Computed values

Within ωB97M-V, the gas-phase reaction Si(CH3)3(OC(CF3)(CHC(CF3)(O))) → Hhfac + Si(CH2)(CH3)2 (Hhfac: hexafluoroacetylacetone (enol)) is found to have a magnitude of the transition state's imaginary frequency of 1015 cm-1, a C-H distance in the transition state (breaking bond) of 1.571 Å, a Si-O distance in the transition state (breaking bond) of 2.604 Å and a O-H distance in the transition state (forming bond) of 1.141 Å.

the gas-phase reaction Al(acac)(CH3)2 → Al(CH3C(O)CHC(CH2)O)(CH3) + CH4 (acac: acetylacetonate) was studied in PBE0-D3(BJ), where its magnitude of the transition state's imaginary frequency equals 1400 cm-1, its C-H distance in the transition state (breaking bond) equals 1.481 Å, its Al-C distance in the transition state (breaking bond) equals 2.136 Å and its C-H distance in the transition state (forming bond) equals 1.448 Å.

the gas-phase reaction Ga(nPr)Cl2 → GaHCl2 + propene was studied in PBE0-D3(BJ), where its magnitude of the transition state's imaginary frequency equals 784 cm-1, its C-H distance in the transition state (breaking bond) equals 1.703 Å, its Ga-C distance in the transition state (breaking bond) equals 2.061 Å and its Ga-H distance in the transition state (forming bond) equals 1.661 Å.

Within ωB97M-V, the gas-phase reaction Sr(OiPr)2 → SrH(OiPr) + Me2CO is found to have a magnitude of the transition state's imaginary frequency of 126 cm-1, a C-H distance in the transition state (breaking bond) of 2.494 Å, a Sr-O distance in the transition state (breaking bond) of 2.466 Å and a Sr-H distance in the transition state (forming bond) of 2.265 Å.